First-principles data

With DFT-r2SCAN, we obtain for iridium-193 Mössbauer spectra of CaIr₂ (space group #194) a site-averaged isomer shift δ_IS (rel. to Ir metal) of 1.25 mm/s.
With r2SCAN+U, we obtain for CoGaO₄Rh (space group #91) a formation energy per atom of -1.55 eV/atom.
Calculations on Mo3Te4 (space group R-3) with DFT-r2SCAN yield a mean Bader basin volume V_Bader of Mo of 15.3 Å3 and a mean Bader basin volume V_Bader of Te of 34.8 Å3.
With r2SCAN + spin-orbit coupling, we obtain for AsBiCa₂Rb₂ (space group #99) a SOC-induced valence-band spin splitting of 0.00 meV, a magnitude of the conduction-band spin splitting of 0.00 meV and a conduction-band spin-splitting constant α of 0.18 eV Å.
Calculations on Ga₅Rh₄Y₂ (space group #69) with DFT-r2SCAN yield a formation energy per atom of -0.77 eV/atom.
Calculations on C15 NpRu₂ with DFT-r2SCAN yield a mean Bader basin volume V_Bader of Np of 19.0 Å3 and a mean Bader basin volume V_Bader of Ru of 16.9 Å3.
With r2SCAN shifted to the HSE06 gap + spin-orbit coupling, we obtain for Bi₂Ca₂Se₅ (space group #164) a refractive index at 589 nm (E ⊥ c) of 3.77 and a refractive index along the c axis at 589 nm of 3.65.
With DFT-r2SCAN, we obtain for double perovskite La₂LiNbO₆ a Pugh's ratio B/G of 1.81, a longitudinal acoustic velocity of 5.42 km s⁻¹, a v_t of 3.05 km s⁻¹, a Debye sound velocity v_D of 3.40 km s⁻¹, a Debye characteristic temperature of 431 K and a κ_min of 1.2 W/m·K.